Calculated properties

formula  symmetry  case  method  remark  result
Cu3PS4  Pmn21  -1.5% biaxial strain in the (010) plane  DFT-HSE06  -  calculated minimum direct energy gap 2.459 eV
B2 cobalt monosilicide  -  +1% uniaxial strain along [001], other dimensions held  DFT-PBEsol  -  total magnetic moment per atom 0.25 Bohr magnetons per atom
PtLaSiN  P4/nmm  -  HISS  -  electronic density of states near the Fermi level (within about 0.2 eV) 0.267 states/eV per atom
SrHfCoAs2  I-4m2  -  r2SCAN+rVV10  -  electronic density of states near the Fermi level (within about 0.2 eV) 0.374 states/eV per atom; near-E_F spin polarization -75.35 %; highest spin magnetic moment among all atomic sites 1.536 μ_B
AlInB2PAs3  Cm  -  DFT-r2SCAN  -  harmonic average of the effective mass of holes over crystal directions 0.238 m0; ω_max(Γ) of the simulation cell 627.2 cm^-1
Pd5Ta  Cmmm  -  SevenNet-l3i5 (machine-learned potential)  without LO-TO splitting  maximum zone-center phonon frequency (no LO-TO splitting) 202 cm^-1
ordered ZnS0.6Te0.4  I-4m2  -  DFT-r2SCAN  -  formation energy per atom -0.77 eV atom⁻¹
Rb2KPdCl6  I4/m  -  DFT-PBEsol  -  B_0 20 GPa
Al2Se5  I4/m  -  MS-PBEl  -  harmonic average of the effective mass of holes over crystal directions 0.932 m0
Hf5VPd4  Cmmm  -  DFT-PBEsol  -  formation energy per atom -0.43 eV atom⁻¹
PbGe4S2Se3  R3m  -  PET-OMat-S (machine-learned potential)  -  formation energy per atom -0.27 eV atom⁻¹
Au4Rb5CsI2  C2  -  DFT-PBEsol  -  B_0 11 GPa
Cd2HfO4  C2/m  +2.25% biaxial strain in the (001) plane  r2SCAN+rVV10  -  calculated minimum direct energy gap 2.267 eV
Au4Se4Br3F  P1  -  PET-MAD-S 1.6 (machine-learned potential)  without LO-TO splitting  maximum zone-center phonon frequency (no LO-TO splitting) 502 cm^-1
LaMg2Ca  Immm  -  DFT-PBEsol  -  volume 30.1 Å³/atom
Ga2In2S5Se  C2  -4.5% uniaxial strain along [100]  DFT-HSE06  without LO-TO splitting  maximum zone-center phonon frequency (no LO-TO splitting) 371 cm^-1